Computed values

Within optB88-vdW on rev-vdW-DF2 geometries, an ordered monolayer of the alkyne C8H6 (R-C≡CH → RCC* + ½ H2, R = phenyl) on Al(111) (clean surface) (4.15 molecules per nm², 2 per cell) (remark: not checked against measurements; a thicker slab binds a little more weakly) is found to have a reaction energy per molecule relative to the uncoated surface and gas-phase molecules (negative = favorable) of -1.16 eV.
An ordered monolayer of the amine C10H6F17N (R-NH2 → RNH2*, R = 1H,1H,2H,2H-perfluorodecyl) on bare tetragonal SrTiO3(001), SrO-ended (1.65 molecules per nm², 1 per cell) was studied in r²SCAN+rVV10 on rev-vdW-DF2 geometries (remark: not checked against measurements), where its reaction energy per molecule relative to the uncoated surface and gas-phase molecules (negative = favorable) equals -1.66 eV.
Within rev-vdW-DF2, an ordered monolayer of the carboxylic acid C12H25NO2 (R-COOH → RCOO* + ½ H2, R = 11-aminoundecyl) on Ag(111) (clean surface) (3.97 molecules per nm², 2 per cell) (remark: not checked against measurements) is found to have a reaction energy per molecule relative to the uncoated surface and gas-phase molecules (negative = favorable) of -1.23 eV, a grafting energy per unit area from the vapour onto the ungrafted surface (negative = favourable) of -4.9 eV/nm² and a work function Φ of the uncoated substrate of 4.78 eV.
An ordered monolayer of the alcohol C8H18O (R-OH → RO* + H*, R = octyl, H* on a surface anion) on bare rutile GeO2(110) (4.2 molecules per nm², 3 per cell) was studied in optB88-vdW on rev-vdW-DF2 geometries (remark: not checked against measurements; sensitive to the slab's thickness; protons moved, so the layer isn't quite the equation's product), where its reaction energy per molecule relative to the uncoated surface and gas-phase molecules (negative = favorable) equals -2.21 eV.
An ordered monolayer of the amine C18H39N (R-NH2 → RNH2*, R = octadecyl) on clean ZrN(100) (3.82 molecules per nm², 2 per cell) was studied in BEEF-vdW on rev-vdW-DF2 geometries (remark: not checked against measurements), where its reaction energy per molecule relative to the uncoated surface and gas-phase molecules (negative = favorable) equals -1.80 eV and its work function Φ of the uncoated substrate equals 2.71 eV.
An ordered monolayer of the aminosilane C10H16F9NSi (O-H* + R-SiMe2(NMe2) → O-SiMe2R* + HNMe2, R = 1H,1H,2H,2H-perfluorohexyl) on α-SiO$_{2}$(0001) (quartz) bearing 9.7 geminal Si-OH groups per nm² (1.95 molecules per nm², 2 per cell) was studied in rev-vdW-DF2 (remark: not checked against measurements), where its reaction energy per molecule relative to the uncoated surface and gas-phase molecules (negative = favorable) equals -0.86 eV and its grafting energy per unit area from the vapour onto the ungrafted surface (negative = favourable) equals -1.7 eV/nm².